{"compound": "gas-phase reaction SiI4 → SiI3 + I", "method": "PBE0-D3(BJ)", "reaction enthalpy at 298 K [kJ/mol]": 262.6, "reaction entropy at 298 K and 1 bar [J/(mol K)]": 154}
{"compound": "gas-phase reaction SiMe(OMe)3 → SiHMe(OMe)2 + HCHO", "method": "r²SCAN-D4//PBE0-D3(BJ)", "remark": "not checked against measurements", "reaction enthalpy at 298 K [kJ/mol]": 211.2}
{"compound": "gas-phase reaction SiMe4 + HF → SiMe3F + CH4", "method": "r²SCAN-D4//PBE0-D3(BJ)", "reaction enthalpy at 298 K [kJ/mol]": -157.8}
{"compound": "gas-phase reaction cyclo[CH(CH2CH3)CH2CH2CH2CH2] → cyclo[CH(CH2)CH2CH2CH2CH2] + CH3", "method": "RPBE//PBE0-D3(BJ)", "remark": "not checked against measurements", "reaction enthalpy at 298 K [kJ/mol]": 328.5}
{"compound": "gas-phase reaction Al(C2H5)2(CH3O) → Al(C2H5)(CH3O) + C2H5", "method": "CCSD(T)//PBE0-D3(BJ)", "remark": "not checked against measurements", "reaction enthalpy at 298 K [kJ/mol]": 319.2}
{"compound": "gas-phase ligand exchange Al(CH3CH(CH3)O)(CH3)2 + SiH2Cl2 → Al(CH3)2Cl + SiH2ClOCH(CH3)2", "method": "CCSD(T)//ωB97X-D3(BJ)", "remark": "not checked against measurements", "reaction enthalpy at 298 K [kJ/mol]": -45.2}
{"compound": "the gas-phase protolysis Zn(C2H5)2 + (CH3)2NNH2 → Zn(CH3N(CH3)NH)(C2H5) + C2H6", "method": "CCSD(T)//ωB97X-D3(BJ)", "reaction enthalpy at 298 K [kJ/mol]": -52.3}
{"compound": "gas-phase abstraction Mo(N(CH3)2)4 + OH → Mo(CH3NCH2)(N(CH3)2)3 + H2O", "method": "r²SCAN-D4//ωB97X-D3(BJ)", "remark": "the same calculation in ωB97M-V missed its lab check on transition metals' reaction enthalpies", "reaction enthalpy at 298 K [kJ/mol]": -211.0}
{"compound": "gas-phase reaction CH3CH(CH3)NCHCHNH → CH3CHCH3 + NHCHCHN", "method": "rev-vdW-DF2//PBE0-D3(BJ)", "remark": "not checked against measurements", "reaction enthalpy at 298 K [kJ/mol]": 316.3}
{"compound": "gas-phase formation of Ir(SiH₃)(CO)₃ and HCl from IrCl(CO)₃ and SiH₄ by silylation", "method": "r²SCAN-D4//ωB97X-D3(BJ)", "remark": "not checked against measurements", "reaction enthalpy at 298 K [kJ/mol]": 32.0}
{"compound": "gas-phase reaction Sn(iPr)(NMe2)3 + H2O → Sn(iPr)(NMe2)2(OH) + HNMe2", "method": "CCSD(T)//PBE0-D3(BJ)", "remark": "not checked against measurements", "reaction enthalpy at 298 K [kJ/mol]": -23.0}
{"compound": "gas-phase reaction SiBr2 → SiBr + Br", "method": "r²SCAN-D4//PBE0-D3(BJ)", "reaction enthalpy at 298 K [kJ/mol]": 361.6}
{"compound": "the gas-phase silylation VOCl3 + SiH4 → VO(SiH3)Cl2 + HCl", "method": "ωB97M-V//ωB97X-D3(BJ)", "remark": "not checked against measurements; a species has a lower, rearranged form", "reaction enthalpy at 298 K [kJ/mol]": 85.7, "Gibbs energy of reaction at 100 °C and 1 bar [kJ/mol]": 77.8, "Gibbs energy of reaction at 200 °C and 1 bar [kJ/mol]": 76.0, "Gibbs energy of reaction at 300 °C and 1 bar [kJ/mol]": 74.0, "Gibbs energy of reaction at 400 °C and 1 bar [kJ/mol]": 71.9}
{"compound": "gas-phase reaction Si(CH3)2(N(CH3)2)2 + SiF(OH)(OSiH3)2 → Si(CH3)2(N(CH3)2)(OSiF(OSiH3)2) + HN(CH3)2", "system": "second reactant: a molecular model of a silanol beside a fluoride; surface modeled: silica", "method": "ωB97M-V//ωB97X-D3(BJ)", "remark": "not checked against measurements", "reaction enthalpy at 298 K [kJ/mol]": -81.6, "Gibbs energy of reaction at 100 °C and 1 bar [kJ/mol]": -65.4, "Gibbs energy of reaction at 200 °C and 1 bar [kJ/mol]": -61.6, "Gibbs energy of reaction at 300 °C and 1 bar [kJ/mol]": -57.9, "Gibbs energy of reaction at 400 °C and 1 bar [kJ/mol]": -54.2}
{"compound": "gas-phase reaction Pt(MeCp)(CH3)3 → Pt(CH3)2 + cyclo[C(CH3)CH(CH3)CHCHCH]", "method": "r²SCAN+rVV10//PBE0-D3(BJ)", "remark": "not checked against measurements", "reaction enthalpy at 298 K [kJ/mol]": 154.4}
{"compound": "protolytic elimination of CH₃CHCH₂ from Rh(CH₂CHCH₂)(CO)₂ + HCOOH to form Rh(HCOO)(CO)₂ in the gas phase", "method": "PBE0-D3(BJ)//ωB97X-D3(BJ)", "remark": "the same calculation in ωB97M-V missed its lab check on transition metals' reaction enthalpies", "reaction enthalpy at 298 K [kJ/mol]": 5.1}
{"compound": "gas-phase reaction TiCp(OMe)3 + NH3 → TiCp(NH2)(OMe)2 + MeOH", "method": "r²SCAN-D4//PBE0-D3(BJ)", "remark": "not checked against measurements", "reaction enthalpy at 298 K [kJ/mol]": 68.3}
{"compound": "the gas-phase reaction Al(CH3CH(CH3)O)(CH3)2 → Al(CH3)3 + CH3CHO", "method": "r²SCAN+rVV10//PBE0-D3(BJ)", "remark": "not checked against measurements", "reaction enthalpy at 298 K [kJ/mol]": 182.7}
{"compound": "the gas-phase reaction GeEt4 + H2S → GeEt3(SH) + C2H6", "method": "CCSD(T)//PBE0-D3(BJ)", "remark": "not checked against measurements", "reaction enthalpy at 298 K [kJ/mol]": -70.7}
{"compound": "gas-phase reaction GeH3(OiPr) → GeH3(OH) + propene", "method": "CCSD(T)//PBE0-D3(BJ)", "remark": "not checked against measurements", "reaction enthalpy at 298 K [kJ/mol]": 59.0}
{"compound": "gas-phase reaction C6H5NH2 + cyclo[CH2SiH2CH2SiH2] → C6H5NHSiH2CH2SiH2CH3", "system": "second reactant: a molecular model of a carbosilane ring of two Si; surface modeled: a low-k organosilicate", "method": "r²SCAN-D4//ωB97X-D3(BJ)", "remark": "not checked against measurements", "reaction enthalpy at 298 K [kJ/mol]": -141.2}
{"compound": "protolytic elimination of CH₃CHCH₂ from Rh(CH₂CHCH₂)₃ + CH₃OH to form Rh(CH₂CHCH₂)₂(CH₃O) in the gas phase", "method": "PW6B95-D3(BJ)//ωB97X-D3(BJ)", "remark": "the same calculation in ωB97M-V missed its lab check on transition metals' reaction enthalpies", "reaction enthalpy at 298 K [kJ/mol]": 59.1}
{"compound": "protolytic elimination of HF from RuOF₄ + HCl to form RuOClF₃ in the gas phase", "method": "PBE0-D3(BJ)//ωB97X-D3(BJ)", "remark": "the same calculation in ωB97M-V missed its lab check on transition metals' reaction enthalpies", "reaction enthalpy at 298 K [kJ/mol]": -42.9}
{"compound": "gas-phase reaction Si(CH3)3(NHSi(CH3)3) + SiH3OH → Si(CH3)3(OSiH3) + Si(CH3)3(NH2)", "system": "second reactant: a molecular model of a lone silanol, in its smallest model; surface modeled: silica", "method": "PW6B95-D3(BJ)//ωB97X-D3(BJ)", "remark": "not checked against measurements", "reaction enthalpy at 298 K [kJ/mol]": -52.6}
{"compound": "the gas-phase reaction Mo(C6H6)2 → Mo(C6H6) + C6H6", "method": "ωB97M(2)//PBE0-D3(BJ)", "remark": "not checked against measurements", "reaction enthalpy at 298 K [kJ/mol]": 374.5}
{"compound": "gas-phase abstraction Ir(MeCp)(chd) + O → Ir(cyclo[C(CH2)CHCHCHCH])(chd) + OH", "system": "chd: 1,3-cyclohexadiene", "method": "PBE0-D3(BJ)//ωB97X-D3(BJ)", "remark": "the same calculation in ωB97M-V missed its lab check on transition metals' reaction enthalpies", "reaction enthalpy at 298 K [kJ/mol]": -51.1}
{"compound": "gas-phase formation of Ni(SiH₃)Cl and HCl from NiCl₂ and SiH₄ by silylation", "method": "PBE0-D3(BJ)//ωB97X-D3(BJ)", "remark": "not checked against measurements", "reaction enthalpy at 298 K [kJ/mol]": 114.5}
{"compound": "gas-phase reaction Al(EtCp)(CH3)2 → Al(cyclo[C(CH2)CHCHCHCH])(CH3)2 + CH3", "method": "rev-vdW-DF2//PBE0-D3(BJ)", "remark": "not checked against measurements", "reaction enthalpy at 298 K [kJ/mol]": 290.6}
{"compound": "insertion reaction Al(CH₃)₂Cl + SiF₂ → Al(SiClF₂)(CH₃)₂ in the gas phase", "method": "CCSD(T)//ωB97X-D3(BJ)", "reaction enthalpy at 298 K [kJ/mol]": -63.2}
{"compound": "gas-phase reaction HfCl3(NEt2) → HfCl3(NHEt) + C2H4", "method": "ωB97M(2)//PBE0-D3(BJ)", "remark": "not checked against measurements", "reaction enthalpy at 298 K [kJ/mol]": 86.5}
{"compound": "WCl₅ + SiH₃ → WCl₄ + SiH₃Cl (abstraction, gas phase)", "method": "CCSD(T)//ωB97X-D3(BJ)", "remark": "the same calculation in ωB97M-V missed its lab check on transition metals' reaction enthalpies; strong spin-orbit coupling is left out", "reaction enthalpy at 298 K [kJ/mol]": -193.5}
{"compound": "exchange reaction RhF₆(g) + Si₂H₆(g) → RhHF₅(g) + SiH₃SiH₂F(g)", "method": "r²SCAN-D4//ωB97X-D3(BJ)", "remark": "not checked against measurements; a species has a lower, rearranged form", "reaction enthalpy at 298 K [kJ/mol]": -134.3}